DFT results

HSE12s predicts that Y2Ni3TiGe4 (P-4m2, #115) has a density of states within about 0.4 eV of the Fermi energy of 0.334 states/eV per atom.

HSEsol+SOC predicts that the (100) CaPt3P surface (I4mm, #107) (film 8.0 angstroms in thickness) has a density of states within about 0.2 eV of the Fermi energy of 0.316 states/eV per atom.

DFT-HSE06 gives a Ru-for-Li substitution in LiLa2FeO6 (R-3, #148) (substituted fraction x = 1/4) (remark: not the ground state; doubtful) a computed largest energy gap near the Fermi level of 2.162 eV.

DFT-r2SCAN gives Ag3Hg2In3Te6Se2 (P1) an energy of mixing ΔE_mix (reference states: Ag3Hg2In3Te8 and Ag3Hg2In3Se8, both in space group P-4) of 8.554 meV/atom.

DFT-HSE06 predicts that the (11-20) CaAu3Zn3 surface (P63/m, #176) (film 8.3 angstroms in thickness) has a work function Φ of 3.97 eV.

PET-OMat-S (machine-learned potential) gives Sr2Pt8Sb5P7 (P1, #1) a transverse sound velocity v_t of the polycrystalline aggregate of 2.271 km/s and an elastic Debye temperature θ_D of 276.0 K.

DFT-HSE06 predicts that a neutral Cu vacancy in Ni8CuSn2Sb (Cm) (48-atom cell, from the pure elements) (remark: doubtful: it includes the strain energy of another functional's geometry) has a formation enthalpy of 0.49 eV.

PET-OMAD-S (machine-learned potential) gives the (010) MgInBr3 surface (Pnma, #62) (film 7.8 angstroms in thickness) a surface energy σ of 0.20 J/m2.